With DFT (r2SCAN), we obtain for WMoN2 (P-3m1) a N(E) within ~0.2 eV of E_F of 0.417 states/eV per atom and a mean Fermi speed of 7.661 10⁵ m/s. Calculations on TiMoN (I-4m2) ((001) in-plane biaxial strain of -1.6%) with DFT (r2SCAN) yield a N(E) within ~0.2 eV of E_F of 0.427 states/eV per atom, an E_strained − E_unstrained of 9.255 meV atom⁻¹ and an average in-plane normal stress (+ tensile, − compressive) of -8.120 GPa. With DFT (PBE), we obtain for NaPtInPb (F-43m) a N(E) within ~0.2 eV of E_F of 0.342 states/eV per atom and a mean Fermi speed of 8.694 10⁵ m/s. Calculations on Au (Fm-3m) (at 16 GPa) with PBE+D3(BJ) yield a N(E) within ~0.2 eV of E_F of 0.270 states/eV per atom and a mean Fermi speed of 13.80 10⁵ m/s. With GFN1-xTB (tight binding), we obtain for corundum-type Ti2O3 ((0001) in-plane biaxial strain of +1%) a N(E) within ~0.2 eV of E_F of 1.811 states/eV per atom, an E_strained − E_unstrained of 1.685 meV atom⁻¹ and an average in-plane normal stress (+ tensile, − compressive) of 2.674 GPa. With DFT (PBEsol), we obtain for Os (P63/mmc) (P = 4 GPa) a N(E) within ~0.2 eV of E_F of 0.563 states/eV per atom and a mean Fermi speed of 8.103 10⁵ m/s. With DFT (PBE), we obtain for TaTi2VSi4 (Pmmm) ((001) in-plane biaxial strain of -2.4%) a N(E) within ~0.2 eV of E_F of 0.562 states/eV per atom, an E_strained − E_unstrained of 9.102 meV atom⁻¹ and an average in-plane normal stress (+ tensile, − compressive) of -4.096 GPa. With r²SCAN+D3(BJ), we obtain for Sr2N (R-3m) a N(E) within ~0.2 eV of E_F of 0.294 states/eV per atom and a mean Fermi speed of 5.061 10⁵ m/s. Calculations on a sheet of TiSSe (+2.4% biaxial strain in its plane) with DFT (LDA) yield a N(E) within ~0.2 eV of E_F of 0.223 states/eV per atom, an E_strained − E_unstrained of 8.734 meV atom⁻¹ and a mean in-plane 2D stress (positive = tensile) of 1.893 N/m. With DFT (PBEsol), we obtain for L12 AuCu3 a N(E) within ~0.2 eV of E_F of 0.281 states/eV per atom and a mean Fermi speed of 8.247 10⁵ m/s. Calculations on RuCoNiSi6 (P3m1) ((0001) in-plane biaxial strain of +2%) with DFT (PBE) yield a N(E) within ~0.2 eV of E_F of 0.366 states/eV per atom. Calculations on V2InC (P63/mmc) with WC yield a N(E) within ~0.2 eV of E_F of 0.643 states/eV per atom.